Computed values

We ran r2SCAN meta-GGA on an O atom (bonded to 1 In and 2 Ga; 3.19 Å from the defect) at an O vacancy (charge +2; the missing O was bonded to 1 In, 2 Ga and 1 Zn; nearest metals Ga at 2.2 Å, Ga at 2.2 Å, In at 2.3 Å, Zn at 2.7 Å and In at 3.3 Å) in amorphous InGaZnO4 (remark: such values missed their lab check; a learned potential made the glass) and found that its electric quadrupole coupling constant C_Q of the O-17 nucleus is 5.02 MHz and its η (EFG) is 0.20.